Within GGA-PBEsol, Ba₂O₈Ru₃ (C2/m, #12) is found to have a computed band gap of 0.00 eV.